First-principles data

a free-standing (-201) film of 6 cation layers cut from β (C2/m) Ga2O3 (indexed on a 12.2 × 3.0 × 5.8 Å cell, 2×1 cell, with 2 NH3 taken up on each face per 45 Å² cell) was studied in r2SCAN+rVV10 (remark: not checked against measurements), where its σ_surf along the 6.08 Å cell vector (tension-positive convention) equals -0.64 N/m, its surface stress ⊥ 6.08 Å cell edge (+ tensile, − compressive) equals -1.04 N/m and its absolute shear surface stress along the 6.08 Å lattice vector equals 0.03 N/m.